Relaxed structures from a DFT study of Rh on Zn's site in ZnO (P63mc)

They can include metastable forms and reference structures, such as a clean host or a free molecule. Learned potentials proposed many of the starting structures, and made any amorphous part.

A periodic cell (O150RhZn149, charge +2, net moment 1 μB), relaxed in DD-r2SCAN (23.1% exact exchange):
300
Lattice="16.1289 0 0 -8.0644 13.968 0 0 0 15.5288" pbc="T T T"
O -0.008 1.858 1.974
O 3.219 1.859 1.967
O 6.445 1.862 1.966
O 9.67 1.867 1.966
O 12.904 1.863 1.969
O -1.61 4.659 1.969
O 1.611 4.651 1.966
O 4.834 4.651 1.966
O 8.059 4.654 1.964
O 11.291 4.659 1.968
O 3.226 7.445 1.971
O 6.452 7.442 1.966
O 9.679 7.449 1.968
O -3.222 7.453 1.963
O 0.005 7.454 1.969
O -4.835 10.245 1.969
O -1.607 10.246 1.969
O 1.621 10.248 1.972
O 4.839 10.221 1.997
O 8.064 10.244 1.969
O -6.46 13.034 1.974
O -3.232 13.039 1.966
O -0.004 13.04 1.971
O 3.207 13.049 1.997
O 6.457 13.041 2.002
Zn 4.828 12.1 2.166
Zn 1.613 0.932 2.581
Zn 4.833 0.933 2.579
Zn 8.054 0.939 2.578
Zn 11.281 0.972 2.579
Zn 14.513 0.959 2.593
Zn 0 3.728 2.579
Zn 3.224 3.72 2.579
Zn 6.448 3.723 2.578
Zn 9.674 3.736 2.574
Zn 12.904 3.739 2.577
Zn -1.611 6.523 2.579
Zn 1.608 6.508 2.577
Zn 4.84 6.506 2.578
Zn 8.072 6.511 2.574
Zn 11.297 6.523 2.579
Zn -3.221 9.312 2.579
Zn -0.003 9.311 2.582
Zn 3.201 9.287 2.59
Zn 6.481 9.285 2.579
Zn 9.69 9.307 2.577
Zn -4.836 12.105 2.579
Zn -1.625 12.107 2.577
Zn 1.579 12.098 2.59
Zn 8.086 12.09 2.593
O 9.681 3.737 4.547
O 8.076 6.517 4.547
O 1.596 0.922 4.558
O 4.83 0.93 4.552
O 8.064 0.935 4.554
O 14.492 0.911 4.579
O 11.287 0.955 4.557
O -0.008 3.714 4.555
O 3.22 3.719 4.552
O 6.45 3.725 4.55
O 12.907 3.731 4.553
O -1.605 6.525 4.552
O 1.61 6.511 4.552
O 4.842 6.517 4.554
O 11.301 6.525 4.551
O -3.216 9.316 4.552
O 0.016 9.322 4.559
O 3.227 9.304 4.572
O 6.47 9.299 4.557
O 9.684 9.313 4.553
O -4.852 12.105 4.555
O -1.621 12.108 4.552
O 1.607 12.111 4.572
O 8.034 12.096 4.579
Zn -0.001 1.866 5.17
Zn 3.218 1.859 5.165
Zn 6.44 1.865 5.164
Zn 9.653 1.893 5.169
Zn 12.896 1.892 5.182
Zn 1.609 4.646 5.164
Zn 4.834 4.645 5.164
Zn -1.609 4.669 5.165
Zn 8.061 4.655 5.161
Zn 11.292 4.668 5.165
Zn 3.219 7.415 5.167
Zn 6.466 7.414 5.169
Zn 9.688 7.446 5.165
Zn -3.218 7.455 5.167
Zn 0.003 7.453 5.166
Zn 4.856 10.11 5.173
Zn -4.827 10.241 5.165
Zn -1.609 10.245 5.166
Zn 1.612 10.243 5.183
Zn 8.086 10.223 5.182
Zn -6.449 13.035 5.17
Zn -3.237 13.039 5.164
Zn -0.034 13.049 5.167
Zn 3.118 13.119 5.173
Zn 6.486 13.057 5.167
O 4.783 12.074 5.394
O -0.026 1.835 7.146
O 3.209 1.853 7.137
O 6.44 1.861 7.136
O 9.659 1.887 7.141
O 1.61 4.647 7.136
O 4.831 4.648 7.136
O -1.599 4.666 7.137
O 8.055 4.651 7.132
O 11.29 4.663 7.138
O 3.24 7.446 7.142
O 6.463 7.422 7.141
O 9.683 7.447 7.138
O -3.211 7.459 7.139
O 0.025 7.467 7.138
O -4.824 10.251 7.137
O -1.586 10.257 7.138
O -6.488 13.029 7.146
O -3.236 13.04 7.136
O 0.004 13.051 7.142
O 12.902 1.884 7.154
O 4.942 10.153 7.248
O 8.081 10.232 7.155
O 1.674 10.279 7.161
O 3.2 13.172 7.248
O 6.39 13.002 7.264
Rh 4.761 12.061 7.447
Zn 1.61 0.93 7.769
Zn 4.829 0.935 7.758
Zn 8.047 0.952 7.768
Zn 14.495 1.018 7.83
Zn 0.003 3.723 7.76
Zn 3.224 3.715 7.758
Zn 6.445 3.721 7.758
Zn 9.669 3.758 7.765
Zn 12.913 3.775 7.766
Zn -1.595 6.534 7.755
Zn 1.614 6.501 7.76
Zn 4.847 6.494 7.768
Zn 8.088 6.495 7.765
Zn 11.306 6.528 7.757
Zn 3.188 9.245 7.826
Zn -3.204 9.321 7.755
Zn 0.015 9.321 7.758
Zn 9.725 9.296 7.766
Zn 8.128 12.046 7.83
Zn -4.839 12.11 7.76
Zn -1.628 12.116 7.76
Zn 1.535 12.108 7.826
Zn 11.268 1.103 7.852
Zn 6.589 9.208 7.852
O 4.803 12.085 9.494
O 1.601 0.925 9.732
O 4.832 0.93 9.726
O 8.064 0.936 9.733
O -0.004 3.713 9.726
O 3.221 3.721 9.726
O 6.452 3.725 9.727
O 9.681 3.729 9.731
O 12.908 3.733 9.73
O -1.602 6.525 9.723
O 1.619 6.517 9.727
O 4.842 6.517 9.733
O 8.07 6.52 9.731
O 11.298 6.524 9.725
O -3.216 9.319 9.723
O 0.014 9.321 9.723
O 9.686 9.313 9.73
O -4.852 12.109 9.726
O -1.612 12.112 9.727
O 14.497 0.923 9.765
O 11.292 0.955 9.785
O 3.229 9.31 9.762
O 6.473 9.302 9.785
O 1.612 12.111 9.762
O 8.047 12.095 9.765
Zn 3.221 1.86 10.35
Zn 6.44 1.865 10.349
Zn 4.834 4.646 10.349
Zn 1.609 4.651 10.348
Zn -3.217 7.456 10.344
Zn 0.007 7.454 10.347
Zn -1.606 10.247 10.347
Zn 4.849 10.246 10.329
Zn -3.233 13.037 10.348
Zn 3.233 13.045 10.329
Zn 6.412 13.014 10.318
Zn 0.004 1.862 10.37
Zn 9.652 1.882 10.382
Zn 12.906 1.897 10.397
Zn -1.605 4.668 10.351
Zn 8.061 4.655 10.353
Zn 11.292 4.667 10.353
Zn 3.229 7.427 10.371
Zn 6.455 7.419 10.382
Zn 9.687 7.446 10.353
Zn -4.825 10.245 10.351
Zn 1.608 10.241 10.381
Zn 8.095 10.229 10.397
Zn -6.45 13.041 10.37
Zn -0.018 13.052 10.371
O -0.005 1.856 12.331
O 3.219 1.859 12.317
O 6.446 1.862 12.317
O 9.671 1.864 12.341
O -1.611 4.659 12.318
O 1.609 4.654 12.316
O 4.835 4.653 12.317
O 8.063 4.656 12.32
O 11.292 4.658 12.32
O 3.229 7.448 12.332
O 6.449 7.444 12.341
O -3.221 7.453 12.312
O 0.005 7.455 12.315
O 9.679 7.451 12.32
O -4.836 10.245 12.318
O -1.606 10.246 12.315
O 1.617 10.246 12.338
O 4.841 10.269 12.303
O -6.46 13.037 12.331
O -3.23 13.035 12.316
O 0 13.042 12.332
O 3.248 13.027 12.303
O 6.418 13.018 12.293
O 12.904 1.869 12.351
O 8.07 10.241 12.351
Zn 1.615 0.933 12.949
Zn 4.834 0.93 12.935
Zn 8.051 0.937 12.95
Zn 11.285 0.933 12.931
Zn 14.515 0.922 12.93
Zn -0.002 3.726 12.941
Zn 3.222 3.722 12.935
Zn 6.449 3.724 12.936
Zn 9.678 3.735 12.943
Zn 12.906 3.742 12.95
Zn -1.609 6.524 12.933
Zn 1.608 6.514 12.939
Zn 4.837 6.505 12.95
Zn 8.073 6.515 12.943
Zn 11.297 6.523 12.934
Zn -3.22 9.314 12.933
Zn -0.004 9.31 12.945
Zn 3.23 9.309 12.929
Zn 6.45 9.308 12.931
Zn 9.693 9.307 12.95
Zn -4.839 12.104 12.941
Zn -1.62 12.105 12.939
Zn 1.612 12.112 12.929
Zn 8.056 12.11 12.93
Zn 4.832 12.103 12.998
O 1.607 0.928 14.918
O 4.834 0.931 14.905
O 8.061 0.932 14.918
O 11.287 0.939 14.909
O 14.514 0.932 14.908
O -0.003 3.725 14.91
O 3.222 3.722 14.905
O 6.45 3.724 14.905
O 9.679 3.732 14.911
O 12.905 3.731 14.917
O -1.61 6.521 14.904
O 1.609 6.515 14.909
O 4.837 6.516 14.918
O 8.071 6.517 14.911
O 11.295 6.522 14.904
O -3.222 9.314 14.904
O 0 9.313 14.914
O 3.221 9.306 14.907
O 6.456 9.306 14.909
O 9.683 9.311 14.917
O -4.841 12.104 14.91
O -1.618 12.104 14.909
O 1.605 12.105 14.907
O 8.064 12.105 14.908
O 4.834 12.103 15.002
Zn 0.003 1.871 15.526
Zn 3.225 1.862 15.523
Zn 6.442 1.864 15.523
Zn 9.665 1.877 15.52
Zn 12.903 1.875 15.518
Zn 4.835 4.648 15.523
Zn -1.61 4.665 15.525
Zn 1.612 4.653 15.522
Zn 8.06 4.654 15.521
Zn 11.29 4.665 15.525
Zn -0.002 7.449 15.525
Zn 3.219 7.435 15.524
Zn 6.457 7.433 15.52
Zn 9.685 7.446 15.525
Zn -3.222 7.452 15.52
Zn -4.83 10.242 15.525
Zn -1.615 10.243 15.525
Zn 1.606 10.24 15.521
Zn 4.838 10.184 15.504
Zn 8.075 10.238 15.518
Zn -6.443 13.036 15.526
Zn -3.23 13.039 15.522
Zn -0.017 13.039 15.524
Zn 3.174 13.067 15.504
Zn 6.494 13.062 15.51

A periodic cell (O150RhZn149, charge +1, net moment 2 μB), relaxed in DD-r2SCAN (23.1% exact exchange):
300
Lattice="16.1289 0 0 -8.0644 13.968 0 0 0 15.5288" pbc="T T T"
O 0.001 1.862 1.964
O 3.225 1.863 1.967
O 6.451 1.863 1.967
O 9.675 1.862 1.964
O 12.902 1.858 1.961
O -1.614 4.655 1.969
O 1.615 4.655 1.964
O 4.838 4.656 1.967
O 8.061 4.655 1.964
O 11.29 4.655 1.969
O -3.226 7.45 1.967
O 3.226 7.449 1.964
O 6.45 7.449 1.964
O 0 7.45 1.969
O 9.676 7.45 1.969
O -4.84 10.244 1.969
O -1.613 10.244 1.969
O 1.616 10.245 1.961
O 4.838 10.23 1.984
O 8.06 10.245 1.961
O -6.452 13.038 1.964
O -3.226 13.04 1.964
O -0.001 13.038 1.964
O 3.214 13.044 1.984
O 6.462 13.044 1.984
Zn 4.838 12.106 2.211
Zn 1.616 0.934 2.582
Zn 4.838 0.933 2.583
Zn 8.06 0.934 2.582
Zn 11.286 0.959 2.588
Zn 14.519 0.959 2.588
Zn 0.002 3.729 2.579
Zn 3.226 3.724 2.583
Zn 6.45 3.724 2.583
Zn 9.674 3.729 2.579
Zn 12.902 3.729 2.582
Zn -1.615 6.519 2.583
Zn 1.61 6.514 2.579
Zn 4.838 6.514 2.582
Zn 8.066 6.514 2.579
Zn 11.291 6.519 2.583
Zn -3.226 9.311 2.583
Zn -0.004 9.31 2.582
Zn 3.203 9.295 2.588
Zn 6.473 9.295 2.588
Zn 9.68 9.31 2.582
Zn -4.834 12.106 2.579
Zn -1.619 12.106 2.579
Zn 1.586 12.095 2.588
Zn 8.09 12.095 2.588
O -0.002 3.729 4.549
O 9.678 3.729 4.549
O 1.608 6.518 4.549
O 8.068 6.518 4.549
O -4.837 12.103 4.549
O -1.616 12.103 4.549
O 1.608 0.929 4.555
O 4.838 0.931 4.553
O 8.068 0.929 4.555
O 11.291 0.938 4.557
O 14.514 0.938 4.557
O 3.225 3.725 4.553
O 6.451 3.725 4.553
O 12.902 3.721 4.555
O -1.615 6.519 4.554
O 4.838 6.523 4.555
O 11.291 6.519 4.554
O -3.226 9.311 4.554
O 0.003 9.314 4.555
O 3.219 9.31 4.557
O 6.457 9.31 4.557
O 9.673 9.314 4.555
O 1.607 12.101 4.557
O 8.069 12.101 4.557
Zn 0.011 1.879 5.175
Zn 3.227 1.864 5.17
Zn 6.449 1.864 5.17
Zn 9.665 1.879 5.175
Zn 12.902 1.871 5.187
Zn -1.614 4.659 5.169
Zn 1.613 4.656 5.168
Zn 4.838 4.654 5.17
Zn 8.063 4.656 5.168
Zn 11.29 4.659 5.169
Zn -3.226 7.45 5.17
Zn -0.003 7.448 5.169
Zn 3.217 7.432 5.175
Zn 6.459 7.432 5.175
Zn 9.68 7.448 5.169
Zn 4.838 10.136 5.213
Zn -4.837 10.242 5.169
Zn -1.616 10.242 5.169
Zn 1.605 10.239 5.187
Zn 8.071 10.239 5.187
Zn -6.432 13.039 5.175
Zn -3.226 13.038 5.168
Zn -0.02 13.039 5.175
Zn 3.133 13.09 5.213
Zn 6.543 13.09 5.213
O 4.838 12.106 5.374
O 0.015 1.883 7.143
O 3.227 1.864 7.14
O 6.449 1.864 7.14
O 9.661 1.883 7.143
O -1.612 4.657 7.141
O 1.616 4.654 7.138
O 4.838 4.654 7.14
O 8.06 4.654 7.138
O 11.288 4.657 7.141
O -3.226 7.45 7.141
O -0.001 7.448 7.141
O 3.215 7.426 7.143
O 6.461 7.426 7.143
O 9.677 7.448 7.141
O -4.838 10.244 7.141
O -1.615 10.244 7.141
O -6.427 13.04 7.143
O -3.226 13.041 7.138
O -0.026 13.04 7.143
O 12.902 1.865 7.158
O 4.838 10.081 7.219
O 1.61 10.242 7.158
O 8.066 10.242 7.158
O 3.085 13.118 7.219
O 6.591 13.118 7.219
Rh 4.838 12.106 7.458
Zn 1.62 0.936 7.762
Zn 4.838 0.934 7.758
Zn 8.056 0.936 7.762
Zn 11.269 1.014 7.815
Zn 14.536 1.014 7.815
Zn 0.006 3.743 7.766
Zn 3.227 3.724 7.758
Zn 6.449 3.724 7.758
Zn 9.67 3.743 7.766
Zn 12.902 3.744 7.764
Zn -1.616 6.52 7.76
Zn 1.6 6.504 7.766
Zn 4.838 6.51 7.762
Zn 8.076 6.504 7.766
Zn 11.292 6.52 7.76
Zn -3.226 9.309 7.76
Zn -0.017 9.303 7.764
Zn 3.164 9.253 7.815
Zn 6.512 9.253 7.815
Zn 9.693 9.303 7.764
Zn -4.821 12.102 7.766
Zn -1.632 12.102 7.766
Zn 1.531 12.082 7.815
Zn 8.145 12.082 7.815
O 4.838 12.106 9.523
O 1.612 0.931 9.733
O 4.838 0.93 9.729
O 8.064 0.931 9.733
O -0.001 3.726 9.735
O 3.224 3.725 9.729
O 6.452 3.725 9.729
O 9.677 3.726 9.735
O 12.902 3.731 9.733
O -1.614 6.519 9.729
O 1.611 6.518 9.735
O 4.838 6.519 9.733
O 8.065 6.518 9.735
O 11.29 6.519 9.729
O -3.226 9.312 9.729
O -0.006 9.309 9.733
O 9.682 9.309 9.733
O -4.838 12.105 9.735
O -1.615 12.105 9.735
O 11.292 0.944 9.769
O 14.513 0.944 9.769
O 3.213 9.308 9.769
O 6.463 9.308 9.769
O 1.602 12.097 9.769
O 8.074 12.097 9.769
Zn 3.228 1.864 10.347
Zn 6.448 1.864 10.347
Zn 4.838 4.653 10.347
Zn -3.226 7.45 10.348
Zn 4.838 10.262 10.301
Zn 3.241 13.028 10.301
Zn 6.435 13.028 10.301
Zn 0.013 1.87 10.366
Zn 9.663 1.87 10.366
Zn 12.902 1.883 10.377
Zn -1.612 4.661 10.353
Zn 1.614 4.655 10.353
Zn 8.062 4.655 10.353
Zn 11.288 4.661 10.353
Zn -0.004 7.446 10.353
Zn 3.226 7.434 10.366
Zn 6.451 7.434 10.366
Zn 9.68 7.446 10.353
Zn -4.835 10.242 10.353
Zn -1.618 10.242 10.353
Zn 1.594 10.233 10.377
Zn 8.082 10.233 10.377
Zn -6.439 13.045 10.366
Zn -3.226 13.039 10.353
Zn -0.014 13.045 10.366
O 0.003 1.862 12.332
O 3.226 1.863 12.318
O 6.45 1.863 12.318
O 9.673 1.862 12.332
O 12.902 1.867 12.34
O -1.614 4.657 12.322
O 1.612 4.656 12.322
O 4.838 4.655 12.318
O 8.064 4.656 12.322
O 11.29 4.657 12.322
O -3.226 7.45 12.318
O -0.001 7.449 12.322
O 3.228 7.446 12.332
O 6.449 7.446 12.332
O 9.677 7.449 12.322
O -4.839 10.243 12.322
O -1.614 10.243 12.322
O 1.608 10.241 12.34
O 8.068 10.241 12.34
O 4.838 10.267 12.289
O -6.451 13.041 12.332
O -3.226 13.037 12.322
O -0.002 13.041 12.332
O 3.246 13.025 12.289
O 6.43 13.025 12.289
Zn 1.62 0.936 12.944
Zn 4.838 0.932 12.936
Zn 8.056 0.936 12.944
Zn 11.287 0.925 12.917
Zn 14.518 0.925 12.917
Zn -0.001 3.729 12.94
Zn 3.226 3.724 12.936
Zn 6.45 3.724 12.936
Zn 9.677 3.729 12.94
Zn 12.902 3.734 12.945
Zn -1.615 6.519 12.938
Zn 1.609 6.517 12.94
Zn 4.838 6.51 12.944
Zn 8.067 6.517 12.94
Zn 11.291 6.519 12.938
Zn -3.226 9.31 12.938
Zn -0.009 9.308 12.945
Zn 3.232 9.313 12.917
Zn 6.444 9.313 12.918
Zn 9.685 9.308 12.945
Zn -4.836 12.103 12.94
Zn -1.617 12.103 12.94
Zn 1.616 12.111 12.917
Zn 8.06 12.111 12.917
Zn 4.838 12.106 12.969
O 1.613 0.932 14.914
O 4.838 0.932 14.907
O 8.063 0.932 14.914
O 11.288 0.935 14.898
O 14.517 0.935 14.898
O -0.002 3.729 14.91
O 3.226 3.725 14.907
O 6.45 3.725 14.907
O 9.678 3.729 14.91
O 12.902 3.729 14.914
O -1.615 6.519 14.908
O 1.608 6.518 14.91
O 4.838 6.517 14.914
O 8.068 6.518 14.91
O 11.291 6.519 14.908
O -3.226 9.311 14.908
O -0.004 9.31 14.914
O 3.223 9.309 14.898
O 6.453 9.309 14.898
O 9.68 9.31 14.914
O -4.837 12.103 14.91
O -1.616 12.103 14.91
O 1.608 12.106 14.898
O 8.068 12.106 14.898
O 4.838 12.106 14.973
Zn 0.005 1.871 15.519
Zn 3.228 1.864 15.525
Zn 6.448 1.864 15.525
Zn 9.671 1.871 15.519
Zn 12.902 1.869 15.513
Zn -1.613 4.661 15.527
Zn 1.614 4.655 15.522
Zn 4.838 4.652 15.525
Zn 8.062 4.655 15.522
Zn 11.289 4.661 15.527
Zn -3.226 7.45 15.525
Zn -0.004 7.447 15.527
Zn 3.221 7.441 15.519
Zn 6.455 7.441 15.519
Zn 9.68 7.447 15.527
Zn -4.835 10.242 15.527
Zn -1.618 10.242 15.527
Zn 1.607 10.24 15.513
Zn 4.838 10.197 15.497
Zn 8.069 10.24 15.513
Zn -6.442 13.038 15.519
Zn -3.226 13.039 15.522
Zn -0.01 13.038 15.519
Zn 3.185 13.06 15.497
Zn 6.491 13.06 15.497

A periodic cell (O150RhZn149, net moment 3 μB), relaxed in DD-r2SCAN (23.1% exact exchange):
300
Lattice="16.1289 0 0 -8.0644 13.968 0 0 0 15.5288" pbc="T T T"
Zn -3.245 7.413 -0.001
Zn 0.018 7.413 -0.001
Zn -4.88 10.246 -0.001
Zn 1.653 10.246 -0.001
Zn -3.249 13.071 -0.001
Zn 0.022 13.071 -0.001
O -0.002 1.862 1.967
O 3.222 1.864 1.969
O 6.451 1.862 1.966
O 9.679 1.864 1.969
O 12.903 1.862 1.967
O -1.614 4.658 1.967
O 1.612 4.653 1.969
O 4.837 4.656 1.966
O 8.064 4.656 1.966
O 11.29 4.653 1.969
O -3.229 7.447 1.97
O 0.002 7.447 1.97
O 3.225 7.45 1.966
O 9.677 7.45 1.966
O 6.451 7.45 1.966
O -4.843 10.243 1.97
O 1.616 10.243 1.97
O 4.84 10.245 1.969
O 8.061 10.245 1.969
O -6.451 13.036 1.967
O -3.228 13.04 1.97
O 0.001 13.04 1.97
O 3.224 13.036 1.967
O 6.451 13.038 1.967
O -1.614 10.243 2.12
Zn 1.611 0.931 2.584
Zn 4.837 0.937 2.586
Zn 8.065 0.937 2.586
Zn 11.291 0.931 2.584
Zn 14.515 0.931 2.585
Zn -0.002 3.724 2.584
Zn 3.226 3.725 2.586
Zn 6.451 3.725 2.581
Zn 9.676 3.725 2.586
Zn 12.904 3.724 2.584
Zn -1.614 6.52 2.588
Zn 1.616 6.514 2.586
Zn 4.838 6.518 2.581
Zn 8.063 6.518 2.581
Zn 11.285 6.514 2.586
Zn -3.248 9.3 2.613
Zn 0.021 9.3 2.613
Zn 3.231 9.311 2.586
Zn 6.451 9.311 2.586
Zn 9.671 9.311 2.586
Zn -4.838 12.105 2.588
Zn -1.614 12.13 2.613
Zn 1.611 12.105 2.588
Zn 4.838 12.107 2.584
Zn 8.064 12.107 2.584
O 1.611 0.932 4.555
O 4.837 0.933 4.556
O 8.065 0.933 4.556
O 11.29 0.932 4.555
O 14.515 0.931 4.555
O -0.001 3.724 4.555
O 3.226 3.725 4.556
O 6.451 3.725 4.552
O 9.676 3.725 4.556
O 12.902 3.724 4.555
O -1.614 6.518 4.559
O 1.613 6.516 4.556
O 4.838 6.518 4.552
O 8.063 6.518 4.552
O 11.288 6.516 4.556
O -3.237 9.306 4.583
O 0.01 9.306 4.583
O 3.228 9.312 4.556
O 6.451 9.311 4.556
O 9.674 9.312 4.556
O -4.84 12.106 4.559
O -1.614 12.118 4.583
O 1.613 12.106 4.559
O 4.839 12.106 4.555
O 8.063 12.106 4.555
Zn -0.001 1.862 5.173
Zn 3.223 1.864 5.172
Zn 6.451 1.864 5.171
Zn 9.679 1.864 5.172
Zn 12.903 1.862 5.173
Zn -1.614 4.654 5.171
Zn 1.612 4.654 5.172
Zn 4.839 4.657 5.171
Zn 8.063 4.657 5.171
Zn 11.289 4.654 5.172
Zn -3.228 7.442 5.183
Zn 0.001 7.442 5.183
Zn 3.226 7.449 5.171
Zn 6.451 7.449 5.171
Zn 9.675 7.449 5.171
Zn -4.846 10.245 5.183
Zn -1.614 10.243 5.165
Zn 1.619 10.245 5.183
Zn 4.84 10.244 5.172
Zn 8.062 10.244 5.172
Zn -6.454 13.038 5.171
Zn -3.232 13.042 5.183
Zn 0.005 13.042 5.183
Zn 3.227 13.038 5.171
Zn 6.451 13.037 5.173
O -0.001 1.862 7.143
O 3.223 1.863 7.142
O 6.451 1.865 7.141
O 9.678 1.863 7.142
O 12.903 1.862 7.143
O -1.614 4.653 7.141
O 1.612 4.654 7.142
O 4.838 4.656 7.141
O 8.064 4.656 7.141
O 11.29 4.654 7.142
O 3.227 7.448 7.141
O 6.451 7.449 7.141
O 9.675 7.448 7.141
O -1.614 10.243 7.144
O 4.839 10.244 7.142
O 8.062 10.244 7.142
O -6.455 13.039 7.141
O 3.228 13.039 7.141
O 6.451 13.037 7.143
O -3.228 7.447 7.152
O 0.001 7.447 7.152
O -4.842 10.244 7.152
O 1.615 10.244 7.152
O -3.228 13.039 7.152
O 0.001 13.039 7.152
Zn 1.611 0.932 7.76
Zn 4.838 0.936 7.759
Zn 8.064 0.936 7.759
Zn 11.29 0.932 7.76
Zn 14.515 0.931 7.761
Zn -0.001 3.724 7.76
Zn 3.226 3.725 7.759
Zn 6.451 3.726 7.759
Zn 9.676 3.725 7.759
Zn 12.902 3.724 7.76
Zn -1.614 6.513 7.759
Zn 1.617 6.516 7.759
Zn 4.839 6.518 7.759
Zn 8.063 6.518 7.759
Zn 11.285 6.516 7.759
Zn -3.225 9.313 7.76
Zn -0.002 9.313 7.76
Zn 3.229 9.31 7.759
Zn 6.451 9.311 7.759
Zn 9.672 9.31 7.759
Zn -4.844 12.108 7.759
Zn -1.614 12.104 7.76
Zn 1.617 12.108 7.759
Zn 4.839 12.106 7.76
Zn 8.063 12.106 7.76
O 1.611 0.932 9.731
O 4.838 0.937 9.728
O 8.064 0.937 9.728
O 11.29 0.932 9.731
O 14.515 0.931 9.731
O -0.001 3.724 9.731
O 3.226 3.725 9.729
O 6.451 3.726 9.73
O 9.676 3.725 9.729
O 12.902 3.724 9.731
O -1.614 6.512 9.727
O 1.617 6.516 9.728
O 4.839 6.518 9.73
O 8.063 6.518 9.73
O 11.285 6.516 9.728
O -3.225 9.313 9.735
O -0.002 9.313 9.735
O 3.23 9.309 9.728
O 6.451 9.311 9.729
O 9.672 9.309 9.728
O -4.845 12.109 9.727
O -1.614 12.104 9.735
O 1.618 12.109 9.727
O 4.839 12.106 9.731
O 8.063 12.106 9.731
Zn -0.001 1.862 10.348
Zn 3.224 1.864 10.347
Zn 6.451 1.865 10.348
Zn 9.678 1.864 10.347
Zn 12.903 1.862 10.348
Zn 1.613 4.654 10.347
Zn 4.838 4.656 10.347
Zn 8.064 4.656 10.347
Zn 11.289 4.654 10.347
Zn -3.228 7.443 10.335
Zn 0 7.443 10.335
Zn 3.227 7.449 10.348
Zn 6.451 7.45 10.347
Zn 9.675 7.449 10.348
Zn -4.846 10.246 10.335
Zn 1.618 10.246 10.335
Zn 4.84 10.244 10.347
Zn 8.062 10.244 10.347
Zn -3.232 13.041 10.335
Zn 0.004 13.041 10.335
Zn 6.451 13.037 10.348
Zn -1.614 4.653 10.35
Zn -1.614 10.243 10.354
Zn -6.455 13.038 10.35
Zn 3.228 13.038 10.35
O -0.001 1.862 12.319
O 3.222 1.864 12.316
O 6.451 1.863 12.318
O 9.68 1.864 12.316
O 12.903 1.862 12.319
O -1.614 4.653 12.321
O 1.612 4.652 12.316
O 4.838 4.656 12.318
O 8.063 4.656 12.318
O 11.289 4.652 12.316
O -3.227 7.434 12.303
O 0 7.434 12.303
O 3.225 7.449 12.318
O 6.451 7.449 12.318
O 9.676 7.449 12.318
O -1.614 10.243 12.338
O 4.841 10.245 12.316
O 8.06 10.245 12.316
O -4.853 10.25 12.303
O 1.626 10.25 12.303
O -6.455 13.039 12.321
O -3.239 13.045 12.303
O 0.012 13.045 12.303
O 3.228 13.039 12.321
O 6.451 13.038 12.319
Zn 1.612 0.933 12.936
Zn 4.835 0.935 12.934
Zn 8.066 0.935 12.934
Zn 11.29 0.933 12.936
Zn 14.515 0.931 12.935
Zn 0 3.724 12.936
Zn 3.226 3.725 12.934
Zn 6.451 3.725 12.936
Zn 9.676 3.725 12.934
Zn 12.901 3.724 12.936
Zn -1.614 6.517 12.933
Zn 1.614 6.514 12.934
Zn 4.838 6.518 12.936
Zn 8.063 6.518 12.936
Zn 11.288 6.514 12.934
Zn -3.248 9.3 12.9
Zn 0.021 9.3 12.9
Zn 3.23 9.312 12.934
Zn 6.451 9.311 12.934
Zn 9.672 9.312 12.934
Zn -4.841 12.106 12.933
Zn -1.614 12.131 12.9
Zn 1.613 12.106 12.933
Zn 4.839 12.105 12.936
Zn 8.062 12.105 12.936
O 1.609 0.932 14.908
O 11.292 0.932 14.908
O 14.515 0.931 14.906
O 4.827 0.958 14.904
O 8.075 0.958 14.904
O -0.001 3.722 14.908
O 3.227 3.726 14.905
O 6.451 3.729 14.906
O 9.674 3.726 14.905
O 12.903 3.722 14.908
O -1.614 6.516 14.908
O 1.63 6.496 14.904
O 4.841 6.516 14.906
O 8.06 6.516 14.906
O 11.272 6.496 14.904
O -3.357 9.236 14.855
O 0.13 9.237 14.855
O 3.254 9.308 14.904
O 6.451 9.309 14.905
O 9.648 9.308 14.904
O -4.841 12.107 14.908
O 1.614 12.107 14.908
O 4.84 12.108 14.908
O 8.062 12.108 14.908
O -1.614 12.257 14.855
Zn -0.003 1.861 15.525
Zn 3.216 1.871 15.527
Zn 6.451 1.866 15.521
Zn 9.686 1.871 15.527
Zn 12.905 1.861 15.525
Zn 1.615 4.644 15.527
Zn 11.286 4.644 15.527
Zn -1.614 4.652 15.524
Zn 4.838 4.656 15.523
Zn 8.063 4.656 15.523
Zn 3.229 7.448 15.521
Zn 6.451 7.449 15.523
Zn 9.673 7.448 15.521
Rh -1.614 10.243 15.506
Zn 4.85 10.247 15.527
Zn 8.051 10.247 15.527
Zn -6.456 13.039 15.524
Zn 3.229 13.039 15.524
Zn 6.451 13.04 15.525
